- germanium(IV) selenide (GeSe2) (space group No. 122), tellurium replacing selenium, sublattice concentration 1/32: r2SCAN+rVV10 (remark: doubtful: it includes the strain energy of another functional's geometry) substitution energy 0.51 eV
- CaTi2O4 (calcium titanium oxide) (space group No. 63), tantalum replacing titanium, sublattice concentration 1/12: PET-OMAD-S (machine-learned potential) substitution energy 2.07 eV